DFT results

Compound & Case & Method & Remark & Total energy difference with respect to the Pca2_1 ferroelectric film [meV per formula unit] \\
\hline
polar Pca2₁ Hf$_{0.5}$Zr$_{0.5}$O$_{2}$ containing Y on 6.25% of cation sites together with compensating O-site vacancies on 1.56% of O sites & ε$_{xx}$ = ε$_{yy}$ = +1% referred to the polar phase's (001) plane, this phase's own lowest-energy orientation, one SQS realization, Hf$_{15}$Zr$_{15}$Y$_{2}$O$_{63}$ & DFT-PBEsol & not checked against measurements & -5.2 \\
non-polar orthorhombic (Pbcn) HfO2 with Si on 6.25% of the cation sites & clamped to the polar phase's (111) plane at +1% biaxial strain, in its own lowest orientation, one quasi-random Hf30Si2O64 cell & DFT-r2SCAN & not checked against measurements & -0.1 \\
monoclinic HfO$_{2}$, space group P21/c, with Ce substituted on 6.25% of the cation sublattice & ε$_{xx}$ = ε$_{yy}$ = -2% referred to the polar phase's (001) plane, this phase's own lowest-energy orientation, one SQS realization, Hf$_{30}$Ce$_{2}$O$_{64}$ & DFT-r2SCAN & not checked against measurements & -34.5 \\
P42/nmc-phase ZrO$_{2}$ whose cation sites are 3.12% Sr and whose O sites are 1.56% vacant, the vacancies compensating the dopant & ε$_{xx}$ = ε$_{yy}$ = 0% referred to the polar phase's (001) plane, this phase's own lowest-energy orientation, one SQS realization, Zr$_{31}$SrO$_{63}$ & DFT (LDA) & the same calculation in r2SCAN+rVV10 missed its lab check & 14.9 \\
tetragonal (P42/nmc) ZrO2 & clamped to the polar phase's (111) plane at -3% biaxial strain, in its own lowest orientation & r2SCAN+rVV10 & this method missed its lab check; the tetragonal cell is distorted, and is tetragonal only on average & -32.5 \\
antipolar orthorhombic (Pbca) ZrO$_{2}$ doped with 3.12 cat.% Mg, charge-compensated by oxygen vacancies on 1.56% of the O sites & ε$_{xx}$ = ε$_{yy}$ = +3% referred to the polar phase's (001) plane, this phase's own lowest-energy orientation, one SQS realization, Zr$_{31}$MgO$_{63}$ & DFT (LDA) & not checked against measurements & -28.2 \\
HfO$_{2}$ (Pca2₁) doped with Ti at 6.25% of the cation sublattice & ε$_{xx}$ = ε$_{yy}$ = -2% referred to the polar phase's (001) plane, this phase's own lowest-energy orientation, one SQS realization, Hf$_{30}$Ti$_{2}$O$_{64}$ & r2SCAN+rVV10 & not checked against measurements & -21.4 \\
antipolar Pbca phase of HfO$_{2}$ & lattice-matched to the polar phase's (111) plane under +3% biaxial strain, in its own preferred orientation by energy & r2SCAN+rVV10 & not checked against measurements & -0.8 \\